Computed values

We ran LAK on r²SCAN geometries on a Ga atom (with a share of the trapped electrons; neighbours O at 1.77, 1.89, 1.90 and 1.92 Å; nearest metal Ga at 2.70 Å; 2.16 Å from the defect) at an O vacancy (charge 0; the missing O was bonded to 1 In, 2 Ga and 1 Zn; nearest metals Ga at 1.6 Å, In at 2.1 Å, Ga at 2.2 Å, Zn at 2.5 Å and Ga at 2.9 Å) in amorphous InGaZnO4 of low density (4.75 g/cm³) (remark: such values missed their lab check; a learned potential made the glass) and found that its ⁷¹Ga NMR quadrupolar coupling parameter C_Q is -25.0 MHz and its asymmetry parameter of the nuclear quadrupole interaction is 0.73.